Within r²SCAN+rVV10, the band of the rock of CH3 bonded to Si (mixed with the antisymmetric Si-C stretch of CH3 bonded to Si; the 2nd highest in wavenumber of 3 such; 2 modes per cell) at the reacting site after the step O-H* + SiMe3(NMe2) → O-SiMe3* + HNMe2 on α-cristobalite SiO2(101) with 4.9 single silanols per nm² (1.6 nm² cell) (remark: such values missed their lab check in r2SCAN+rVV10; the product may have lower forms) is found to have a harmonic vibrational frequency (intensity-weighted average) of 768 cm⁻¹ and an ω<sub>harm</sub> (D in place of H) of 629 cm⁻¹.